Simulation summary

interstitial H in amorphous In-Ga-Zn oxide (In:Ga:Zn = 3:1:1), charge -1, with H bonded to In at 1.79 Å, Ga at 1.84 Å, and 2.37 Å from the nearest O; r²SCAN (remark: a learned potential made the glass; this method's wavenumbers just missed their lab check); highest harmonic wavenumber of H 1593 cm-1; H Bader charge -0.41 e
interstitial H in amorphous In-Ga-Zn-O with an In:Ga:Zn atomic ratio of 2:3:1, charge -1, with H bonded to Ga at 1.78 Å, In at 1.99 Å, and 2.46 Å from the nearest O; r²SCAN (remark: a learned potential made the glass; this method's wavenumbers just missed their lab check); highest harmonic wavenumber of H 1201 cm-1; H Bader charge -0.46 e
a-Ga2O3 with interstitial H, charge -1, with H bonded to Ga at 1.57 Å, Ga at 2.17 Å, and 2.40 Å from the nearest O; r²SCAN (remark: a learned potential made the glass; this method's wavenumbers just missed their lab check); highest harmonic wavenumber of H 1917 cm-1; H Bader charge -0.47 e
amorphous indium gallium oxide (In:Ga = 1:1 in atomic ratio) with interstitial hydrogen, charge -1, with H bonded to Ga at 1.60 Å, In at 1.92 Å, and 2.37 Å from the nearest O; r²SCAN (remark: a learned potential made the glass; this method's wavenumbers just missed their lab check); highest harmonic wavenumber of H 2008 cm-1; H Bader charge -0.49 e
amorphous indium zinc oxide (In:Zn = 1:2 in atomic ratio) with interstitial hydrogen, charge -1, with H bonded to Zn at 1.60 Å, Zn at 1.70 Å, and 2.73 Å from the nearest O; r²SCAN (remark: a learned potential made the glass; this method's wavenumbers just missed their lab check); highest harmonic wavenumber of H 1582 cm-1; H Bader charge -0.38 e
an O vacancy holding one H in amorphous In-Zn oxide (In:Zn = 2:1), charge +1, with H bonded to In at 1.78 Å, In at 2.02 Å, and 2.70 Å from the nearest O; r²SCAN (remark: a learned potential made the glass; this method's wavenumbers just missed their lab check); highest harmonic wavenumber of H 1609 cm-1; H Bader charge -0.39 e
amorphous indium zinc oxide (In:Zn = 1:1 in atomic ratio) with interstitial hydrogen, charge -1, with H bonded to In at 1.81 Å, and 2.62 Å from the nearest O; r²SCAN (remark: a learned potential made the glass; this method's wavenumbers just missed their lab check); highest harmonic wavenumber of H 1481 cm-1; H Bader charge -0.43 e
interstitial H in amorphous In-Ga-Zn-O with an In:Ga:Zn atomic ratio of 3:1:2, charge -1, with H bonded to Zn at 1.70 Å, In at 1.91 Å, In at 2.18 Å, and 2.41 Å from the nearest O; r²SCAN (remark: a learned potential made the glass; this method's wavenumbers just missed their lab check); highest harmonic wavenumber of H 1425 cm-1; H Bader charge -0.48 e
interstitial H in amorphous In2O3, charge -1, with H bonded to In at 1.91 Å, In at 1.98 Å, and 2.51 Å from the nearest O; r²SCAN (remark: a learned potential made the glass; this method's wavenumbers just missed their lab check); highest harmonic wavenumber of H 1299 cm-1; H Bader charge -0.46 e
amorphous gallium zinc oxide (Ga:Zn = 1:5 in atomic ratio) with interstitial hydrogen, charge -1, with H bonded to Zn at 1.62 Å, Zn at 1.80 Å, and 2.51 Å from the nearest O; r²SCAN (remark: a learned potential made the glass; this method's wavenumbers just missed their lab check); highest harmonic wavenumber of H 1615 cm-1; H Bader charge -0.43 e
H_O in a-InZnO (In:Zn = 5:1), charge +1, with H bonded to Zn at 1.68 Å, In at 1.99 Å, and 2.73 Å from the nearest O; r²SCAN (remark: a learned potential made the glass; this method's wavenumbers just missed their lab check); highest harmonic wavenumber of H 1323 cm-1; H Bader charge -0.46 e
an O vacancy holding one H in amorphous InGaZnO4, charge -1, with H bonded to Zn at 1.77 Å, In at 1.85 Å, and 2.45 Å from the nearest O; r²SCAN (remark: a learned potential made the glass; this method's wavenumbers just missed their lab check); highest harmonic wavenumber of H 1426 cm-1; H Bader charge -0.46 e
O vacancy occupied by a single H atom in amorphous In-Ga-Sn-O (In:Ga:Sn = 4:1:1), charge -1, with H bonded to In at 1.79 Å, In at 2.20 Å, and 2.61 Å from the nearest O; r²SCAN (remark: a learned potential made the glass; this method's wavenumbers just missed their lab check); highest harmonic wavenumber of H 1571 cm-1; H Bader charge -0.43 e
H_O in a-GaZnO (Ga:Zn = 2:1), charge -1, with H bonded to Ga at 1.55 Å, Ga at 1.94 Å, and 2.44 Å from the nearest O; r²SCAN (remark: a learned potential made the glass; this method's wavenumbers just missed their lab check); highest harmonic wavenumber of H 2012 cm-1; H Bader charge -0.46 e
interstitial H in amorphous In-Ga-Zn-O with an In:Ga:Zn atomic ratio of 1:1:2, charge -1, with H bonded to Zn at 1.68 Å, Zn at 1.81 Å, and 2.58 Å from the nearest O; r²SCAN (remark: a learned potential made the glass; this method's wavenumbers just missed their lab check); highest harmonic wavenumber of H 1331 cm-1; H Bader charge -0.43 e
amorphous indium zinc oxide (In:Zn = 1:5 in atomic ratio) with interstitial hydrogen, charge -1, with H bonded to Zn at 1.62 Å, Zn at 1.87 Å, Zn at 2.05 Å, and 2.69 Å from the nearest O; r²SCAN (remark: a learned potential made the glass; this method's wavenumbers just missed their lab check); highest harmonic wavenumber of H 1577 cm-1; H Bader charge -0.43 e
H_O in a-InZnO (In:Zn = 1:3), charge +1, with H bonded to Zn at 1.61 Å, Zn at 1.66 Å, and 2.66 Å from the nearest O; r²SCAN (remark: a learned potential made the glass; this method's wavenumbers just missed their lab check); highest harmonic wavenumber of H 1878 cm-1; H Bader charge -0.44 e
O vacancy occupied by a single H atom in amorphous In-Ga-Zn-O (In:Ga:Zn = 2:1:1), charge +1, with H bonded to Ga at 1.63 Å, In at 2.14 Å, and 2.59 Å from the nearest O; r²SCAN (remark: a learned potential made the glass; this method's wavenumbers just missed their lab check); highest harmonic wavenumber of H 1668 cm-1; H Bader charge -0.46 e
interstitial H in amorphous In-Ga oxide (In:Ga = 3:1), charge -1, with H bonded to In at 1.70 Å, and 2.53 Å from the nearest O; r²SCAN (remark: a learned potential made the glass; this method's wavenumbers just missed their lab check); highest harmonic wavenumber of H 1829 cm-1; H Bader charge -0.30 e
O vacancy occupied by a single H atom in amorphous In-Ga-Zn-O (In:Ga:Zn = 10:1:1), charge -1, with H bonded to In at 1.86 Å, In at 2.07 Å, and 2.54 Å from the nearest O; r²SCAN (remark: a learned potential made the glass; this method's wavenumbers just missed their lab check); highest harmonic wavenumber of H 1373 cm-1; H Bader charge -0.47 e
O vacancy occupied by a single H atom in amorphous In-Ga-Zn-O (In:Ga:Zn = 1:2:1), charge +1, with H bonded to Ga at 1.55 Å, and 2.73 Å from the nearest O; r²SCAN (remark: a learned potential made the glass; this method's wavenumbers just missed their lab check); highest harmonic wavenumber of H 1965 cm-1; H Bader charge -0.39 e
interstitial H in amorphous In-Ga-Zn-O with an In:Ga:Zn atomic ratio of 5:1:6, charge -1, with H bonded to In at 1.87 Å, In at 1.90 Å, and 2.52 Å from the nearest O; r²SCAN (remark: a learned potential made the glass; this method's wavenumbers just missed their lab check); highest harmonic wavenumber of H 1676 cm-1; H Bader charge -0.47 e
interstitial H in amorphous In-Ga-Zn-O with an In:Ga:Zn atomic ratio of 1:3:2, charge -1, with H bonded to Ga at 1.64 Å, Zn at 1.76 Å, and 2.50 Å from the nearest O; r²SCAN (remark: a learned potential made the glass; this method's wavenumbers just missed their lab check); highest harmonic wavenumber of H 1718 cm-1; H Bader charge -0.44 e
interstitial H in amorphous In-Ga-Zn oxide (In:Ga:Zn = 1:4:1), charge -1, with H bonded to In at 1.73 Å, In at 2.36 Å, and 2.57 Å from the nearest O; r²SCAN (remark: a learned potential made the glass; this method's wavenumbers just missed their lab check); highest harmonic wavenumber of H 1715 cm-1; H Bader charge -0.38 e